cinnabar-phase CdTe, Ca substituting for Cd, 8.33% Ca substitution by DFT (r2SCAN) → lattice parameter a 4.537 Å, unit cell dimension c 10.59 Å, avg. dopant–NN distance (4 neighbors) 3.130 Å, atomic volume change ΔΩ/Ω_0 0.350 %